DFT-PBEsol run on CaGeF6 (R-3m, no. 166) finished: E_f = -2.99 eV atom⁻¹
DFT-HSE06 run on MgSc2SnN4 (I-42m) finished: E_f = -1.03 eV atom⁻¹
DFT-HSE06 run on MgHg3O4 (Cmmm, no. 65) finished: E_f = -0.67 eV atom⁻¹
DFT-PBEsol run on Ti3RuZn4 (P4/mmm, no. 123) finished: E_f = -0.26 eV atom⁻¹
DFT-r2SCAN run on GaAl3PAs3 (R3m) finished: E_f = -0.60 eV atom⁻¹
DFT (LDA) run on Na2YBiTe4 (P2/m, no. 10) (remark: doubtful: it includes the strain energy of another functional's geometry) finished: E_f = -0.90 eV atom⁻¹
DFT-PBEsol run on TiVGaAl (Pmmm, no. 47) finished: E_f = -0.35 eV atom⁻¹
rVV10 run on Hf2SnS5Te (P1, no. 1) finished: E_f = -1.12 eV atom⁻¹